First-principles data

Compound & Symmetry & Case & Functional & Mean electron mass [m_e] & lab value \\
\hline
orthorhombic InAl$_2$As$_2$Sb & Imm2 & -1% [001] uniaxial strain & r²SCAN & 0.09 & - \\
cubic Cu$_2$O (copper(I) oxide) & Pn$\bar{3}$m & - & PBEsol+D3(BJ) & 0.94 & electron mass = 0.99 m_e \\
cubic Mg$_3$Y$_2$P$_4$ & P$\bar{4}$3m & at the lattice parameters of Mg$_3$Y$_2$As$_4$ & r²SCAN & 0.47 & - \\
CsKAgSbCl6 & F-43m & - & GGA-PBE & 0.35 & - \\
β-trilithium arsenate & - & -1.2% [001] uniaxial strain & SCAN & 0.60 & - \\
monoclinic Hf$_2$ZrSiO$_8$ & P2 & - & GGA-PBE & 0.93 & - \\
LaBiIn2O6 & P-3m1 & - & GGA-PBEsol & 0.58 & - \\
orthorhombic Li$_2$TeO$_3$ (lithium tellurite) & Cmm2 & - & revTPSS & 0.85 & - \\
α-Cs3Sb2Cl9 & P321 & - & r²SCAN & 0.92 & - \\
trigonal CdZn$_5$S$_6$ & P3m1 & - & GLLB-SC & 0.20 & - \\
trigonal Na$_2$CuCl$_3$ & P$\bar{3}$m1 & - & GGA-PBEsol & 0.36 & - \\
spinel cadmium aluminum selenide & - & - & GGA-PBEsol & 0.09 & - \\